Simulation summary

Calculations on the W Σ7(123) GB with interstitial B at site 1 with r2SCAN (relaxing) yield a segregation energy per defect of -3.42 eV, an interfacial energy of the grain boundary of -0.36 J/m^2 and an excess volume ΔV/A of 0.501 Å.

With PET-MAD (a learned potential), we obtain for the S-decorated Σ19(331) Cu grain boundary (interstitial site 1, 2× cell) a segregation energy per defect of -0.869 eV and an excess volume ΔV/A of 0.774 Å.

Calculations on a Σ5(210) grain boundary in Co with B in hole 1 with DFT-r2SCAN yield a segregation energy per defect of -2.22 eV, an interfacial energy of the grain boundary of -1.15 J/m^2, an excess volume ΔV/A of 0.422 Å and a resistance-area product of 0.6182 fΩ m².

With r2SCAN (relaxing), we obtain for a Σ11(113) grain boundary in Cu with O at interstitial site 1 (2-fold supercell) a segregation energy per defect of -0.689 eV, an interfacial energy of the grain boundary of -0.161 J/m^2 and an excess volume ΔV/A of 0.434 Å.

Calculations on a Σ5(310) grain boundary in Mo with S in hole 1 and its roomy atom taken out and its tight atom taken out, in a 2-fold cell with PET-MAD (a learned potential) yield a segregation energy per defect of -1.58 eV and an excess volume ΔV/A of 0.937 Å.

Calculations on a (112̄1) grain boundary in ruthenium with sulfur atoms filling interstices 1 and 2 and replacing the host atoms at the open and crowded sites with PET-MAD (a learned potential, grain ang: 16, relaxed ang: 11) yield a segregation energy per defect of -0.876 eV, an interfacial energy of the grain boundary of -2.00 J/m^2 and an excess volume ΔV/A of 2.89 Å.

Calculations on a Σ5(210) grain boundary in Mo with B in hole 1 and B in hole 2 with PET-MAD (a learned potential) yield a segregation energy per defect of -2.81 eV, an interfacial energy of the grain boundary of -2.10 J/m^2 and an excess volume ΔV/A of 0.614 Å.

With DFT-r2SCAN, we obtain for the Rh Σ5(210) GB with O inserted into cavity 1 a segregation energy per defect of -1.47 eV, an interfacial energy of the grain boundary of 0.0203 J/m^2, an excess volume ΔV/A of 0.955 Å and a resistance-area product of 0.7677 fΩ m².

Calculations on a (101̄4) ruthenium grain boundary (form 2) containing an interstitial carbon impurity at position 1 plus a monovacancy on the spacious lattice site with PET-MAD (a learned potential) yield a segregation energy per defect of -0.911 eV, an interfacial energy of the grain boundary of 1.84 J/m^2 and an excess volume ΔV/A of 0.672 Å.

Calculations on a Σ27(552) grain boundary in Mo with S for its roomy atom and O for its tight atom with PET-MAD (a learned potential) yield a segregation energy per defect of -1.37 eV and an excess volume ΔV/A of 0.895 Å.

Calculations on a Σ9(221) copper grain boundary with carbon in interstices 1 and 3, oxygen substituted at the spacious site and sulfur substituted at the tight site with PET-MAD (a learned potential) yield a segregation energy per defect of -0.453 eV, an interfacial energy of the grain boundary of -0.639 J/m^2 and an excess volume ΔV/A of 2.27 Å.

Calculations on a (101̄1) ruthenium grain boundary with one atom removed from the small-volume site per 8-fold cell with PET-MAD (a learned potential) yield a segregation energy per defect of -0.443 eV, an interfacial energy of the grain boundary of 0.674 J/m^2 and an excess volume ΔV/A of 0.147 Å.

With PET-MAD (a learned potential, grain ang: 16, relaxed ang: 12), we obtain for the F-decorated Σ17(410) boundary in W (interstitial position 1) a segregation energy per defect of -4.22 eV and an excess volume ΔV/A of 0.494 Å.

Calculations on the W Σ5(310) GB with Cl inserted into cavity 1 with PET-MAD (a learned potential) yield a segregation energy per defect of -3.49 eV, an interfacial energy of the grain boundary of -1.36 J/m^2 and an excess volume ΔV/A of 1.10 Å.

With DFT-r2SCAN, we obtain for a 2-fold supercell of the copper Σ3(112) grain boundary containing an open-site vacancy a segregation energy per defect of -0.141 eV, an interfacial energy of the grain boundary of 1.21 J/m^2 and an excess volume ΔV/A of 0.432 Å.

Calculations on a (20-23) grain boundary in Ru with B in hole 1 with PET-MAD (a learned potential) yield a segregation energy per defect of -2.05 eV, an interfacial energy of the grain boundary of 0.433 J/m^2 and an excess volume ΔV/A of 0.338 Å.